{"formula": "MgO", "case": "vanadium-for-Mg substitution, overall spin moment 1 μB when the defect charge is +2, 2 μB when it is +1", "xc": "DD-r2SCAN", "remark": "such values missed their lab check", "E(q = +2, Req of q = +1) − E(q = +2, Req of q = +2) [eV]": 1.36, "Huang–Rhys factor in charge state +2, starting from the geometry of charge state +1": 17, "effective vibrational energy ħΩ of the charge +2 state along the +2/+1 configuration coordinate [meV]": 76, "E(q = +1, Req of q = +2) − E(q = +1, Req of q = +1) [eV]": 1.40, "Huang–Rhys factor in charge state +1, starting from the geometry of charge state +2": 18, "effective vibrational energy ħΩ of the charge +1 state along the +2/+1 configuration coordinate [meV]": 71}
{"formula": "C", "sg": "Fd-3m, no. 227", "case": "vanadium substitutional, overall spin moment 0 μB when the defect charge is +1, 1 μB when it is 0", "xc": "r2SCAN", "remark": "such values missed their lab check", "E(q = +1, Req of q = 0) − E(q = +1, Req of q = +1) [eV]": 0.32, "Huang–Rhys factor in charge state +1, starting from the geometry of charge state 0": 7.2, "effective vibrational energy ħΩ of the charge +1 state along the +1/0 configuration coordinate [meV]": 45, "E(q = 0, Req of q = +1) − E(q = 0, Req of q = 0) [eV]": 0.76, "Huang–Rhys factor in charge state 0, starting from the geometry of charge state +1": 23, "effective vibrational energy ħΩ of the charge 0 state along the +1/0 configuration coordinate [meV]": 34}
{"formula": "sapphire (Al2O3)", "case": "Pt-for-Al substitution, overall spin moment 1 μB when the defect charge is +2, 0 μB when it is +1", "xc": "DD-r2SCAN", "remark": "such values missed their lab check", "E(q = +2, Req of q = +1) − E(q = +2, Req of q = +2) [eV]": 1.01, "Huang–Rhys factor in charge state +2, starting from the geometry of charge state +1": 15, "effective vibrational energy ħΩ of the charge +2 state along the +2/+1 configuration coordinate [meV]": 53, "E(q = +1, Req of q = +2) − E(q = +1, Req of q = +1) [eV]": 1.30, "Huang–Rhys factor in charge state +1, starting from the geometry of charge state +2": 18, "effective vibrational energy ħΩ of the charge +1 state along the +2/+1 configuration coordinate [meV]": 61}
{"formula": "Si", "case": "N at an interstitial site paired with a Ge substitutional, overall spin moment 1 μB when the defect charge is 0, 0 μB when it is -1, metastable arrangement when it is 0", "xc": "DD-r2SCAN", "remark": "such values missed their lab check", "E(q = 0, Req of q = -1) − E(q = 0, Req of q = 0) [eV]": 0.13, "Huang–Rhys factor in charge state 0, starting from the geometry of charge state -1": 5.9, "effective vibrational energy ħΩ of the charge 0 state along the 0/-1 configuration coordinate [meV]": 22, "E(q = -1, Req of q = 0) − E(q = -1, Req of q = -1) [eV]": 0.14, "Huang–Rhys factor in charge state -1, starting from the geometry of charge state 0": 7.8, "effective vibrational energy ħΩ of the charge -1 state along the 0/-1 configuration coordinate [meV]": 18}